{"formula": "BrHTeZr", "sg": "R3m, No. 160", "xc": "r2SCAN+rVV10", "calculated direct gap E_g^dir [eV]": 2.04, "calculated E_gap with SO coupling [eV]": 1.43}